- Al<sub>2</sub>AgSc<sub>2</sub> [P4/mbm, no. 127]: r²SCAN incompressibility 84 GPa